First-principles data

According to r²SCAN+rVV10, 1L-GaSe on polar 1L-CuBiP$_2$Se$_6$ (√3×√3 on 1×1 cells, rotated by 30°, the polar layer strained to fit) (remark: not checked against measurements) has a biaxial strain ε applied to the CuBiP$_2$Se$_6$ layer of -0.93 %, a magnitude of the vacuum-level difference across a freestanding CuBiP$_2$Se$_6$ layer on this lattice of 0.298 V and a biaxial strain ε applied to the GaSe layer of 0.00 %.
At the r2SCAN meta-GGA level, vacancy-mediated migration of ruthenium in AlOs in Pm-3m, cubic (substituting for Os, as a complex with a vacant Os site) (remark: this method missed its lab check; an upper bound) shows a Q at fixed vacancy concentration of 2.79 eV.
At the r2SCAN meta-GGA level, cubic In$_2$O$_3$ (Ia-3) doped with 1.9×10²¹ cm⁻³ Bi (6.25% of the In sites) (neutral dopants periodically arranged on sites of symmetry -3 with 6-fold oxygen coordination, undoped lattice constants from r2SCAN, SOC omitted) (remark: not checked against measurements; another form is close in energy, and other methods may prefer it) shows a calculated mean in-gap impurity-band position ⟨E$_{IB}$⟩ − E$_{VBM}$ of 0.99 eV, a calculated onset of the in-gap impurity band (VBM set to zero) of 0.51 eV, a calculated upper edge of the in-gap impurity band relative to the VBM of 1.09 eV, a fractional occupation of the impurity band in the band gap of 100 %, a Bi character of the in-gap impurity band of 24 % and a weight of the in-gap impurity band on the neighbors of Bi of 60 %.
At the r²SCAN+rVV10 level, CaTiO$_3$ in the perovskite structure with 1 Na and 1 F substituting for Ca and O, respectively, per 8 f.u. (most stable configuration found, stress-free, Pm symmetry, pseudocubic setting (a ≤ b ≤ c)) (remark: not checked against measurements) shows an a of 3.800 Å, a unit-cell edge length b of 3.815 Å, a lattice parameter c of 3.818 Å and a V$_f$.u. of 55.35 Å3.
At the r2SCAN meta-GGA level, Se_N at an (a+c)-type threading mixed dislocation in GaN in P6$_3$mc, hexagonal (slip vector 1/3⟨11-23⟩, slip plane (1-100), line sense [0001], minimum-energy core found, single defect in a cell 10.4 Å long along the line) (remark: not checked against measurements) shows an ε(+2/+1) − E$_{VBM}$,bulk at the core of 0.55 eV, an ε(+1/0) − E$_{VBM}$,bulk at the core of 1.05 eV and an ε(0/-1) − E$_{VBM}$,bulk at the core of 1.69 eV.
At the rev-vdW-DF2 level, a bilayer of GaSe-type GaInS2 (S-In-Ga-S from the bottom) on GaSe in AbbA AbbA stacking (stacking order: bottom → top, anions: uppercase, in-plane lattices: strained to match) (remark: not checked against measurements; sensitive to the choice of valence shells) shows a total energy relative to the AbbA BccB-stacked bilayer of 68.27 meV per unit cell and a d$_{int}$ (distance between the layers' facing atomic planes) of 3.747 Å.
At the harmonic transition-state theory on RPBE//rev-vdW-DF2 level, the reaction HCOOH* → HCOO* + H* on Rh(211) precovered with 5.6 Cl per nm² (1.07 nm² cell) (remark: any barrier to entering the layer is left out) shows a base-10 logarithm of the reaction probability per incident gas molecule at 300 °C, if not blocked by the layer of -11.5.
At the r²SCAN+rVV10 level, the band of the skeletal bend at N bonded to two C and two Ir (mixed with the skeletal bend at Ir bonded to 9 Ir and N; antisymmetric Ir-N stretch of N bonded to two C and two Ir; the 2nd highest in wavenumber of 3 such; one mode per cell) at the reacting site after the step Ti(NMe2)4 → Ti(NMe2)3* + NMe2* on clean Ir(111) (A$_{cell}$ = 1.0 nm²) (remark: not checked against measurements; the product may have lower forms) shows a per-cell infrared absorption intensity for light polarized normal to the surface of 0.1 km/mol.
At the G0W0@ωB97X-D3(BJ)//ωB97X-D3(BJ) level, gaseous RhBr(CO) (name: bromo(carbonyl)rhodium) (remark: not checked against measurements) shows an E$_B$ of occupied level 13 (numbered from the HOMO, degenerate levels grouped) of 22.6 eV and an E$_B$ of occupied level 14 (numbered from the HOMO, degenerate levels grouped) of 36.2 eV.
At the r²SCAN on HSE06 geometries level, oxygen incorporated on the arsenic sublattice complexed with silicon incorporated on the gallium sublattice in zinc blende GaAs (charge +1, spin 1/2, about C1 symmetry, nucleus: As with 4 Ga at 2.44 to 2.46 Å, 2.46 Å from the atom with the most spin) (remark: this charge is never the stable one) shows a quadrupole coupling constant e²qQ/h of ⁷⁵As of -17.6 MHz and an atomic spin population (Voronoi partitioning) of 0.054 electrons.
At the HSE06 hybrid DFT level, interstitial As in rock-salt PbSe in Fm-3m (with the pure elements as reservoirs) (remark: a lower state may be missing; not checked against measurements) shows an energy of defect formation with the Fermi level at the gap centre of 2.66 eV, a q minimizing the formation energy E$_f$(q) at E$_F$ = E$_g$/2 above the VBM of 1 e, a defect formation energy ΔH$_D$,q (q = +3, E$_F$ = E$_V$) of 1.90 eV, a defect formation energy ΔH$_D$,q (q = +1, E$_F$ = E$_V$) of 2.30 eV and a defect formation energy ΔH$_D$,q (q = -1, E$_F$ = E$_V$) of 3.13 eV.
According to PBEsol ΔSCF on r²SCAN+rVV10 geometries, a surface Hf atom (bonded to 6 O; 0.8 Å below the adsorbate-free surface's top heavy atom) beside intact adsorbed SiMe3(NHSiMe3) on bare monoclinic HfO2(001) (coverage 0.95 per nm²) (remark: its lab check passed, but had no case like this; the surface is metastable, as it has a lower form; its calibration, in a metal, may not carry over; at best metastable, as a reacted form is lower; a bond of the surface opens; less sure for a transition metal in a compound) has an E$_B$(Hf 4f7/2) (adsorbate-free surface E$_{vac}$ = 0, calibrated to one experimental line) of 21.53 eV.